Calculated properties

* Fe4 Pt1 Ti5 (P4/mmm): DFT-r2SCAN colour CIELAB (L*) 75, colour CIELAB (a*) 2, colour CIELAB (b*) 1, colour CIELAB (C*) 3
* ordered Ta$_{0.5}$Nb$_{2.5}$Ru (I4/mmm): DFT-r2SCAN colour CIELAB (L*) 87, colour CIELAB (a*) -2, colour CIELAB (b*) 6, colour CIELAB (C*) 6